{"compound": "HI* → H* + I* on CH₂CHCHCH₂-precovered Ru(0001) (2.0 CH₂CHCHCH₂/nm²)", "system": "slab cell with a surface area of 1.02 nm²", "method": "harmonic transition-state theory on optB88-vdW//rev-vdW-DF2", "remark": "the same calculation in rev-vdW-DF2 missed its lab check on clean surfaces' barriers; any barrier to entering the layer is left out", "log10 of the reaction probability per collision from the gas (300 °C, if the layer doesn't block it)": 0.0}